DFT results

| compound | space group | system | theory | remark | f component of the site's PAW-sphere spin magnetisation [electrons] |
|---|---|---|---|---|---|
| monoclinic zirconium(IV) oxide | P21/c | C_O-F_O pair, charge 0, spin 1/2, on the O site with 4 Zr at a mean 2.21 Å and the O site with 3 Zr at a mean 2.09 Å, about C1 symmetry, nucleus: Zr with 5 O at 2.09 to 2.17 Å, 1 F at 2.22 Å and 1 C at 2.24 Å, 2.24 Å from the atom with the most spin | HSE06 | this charge is never the stable one | 0.001 |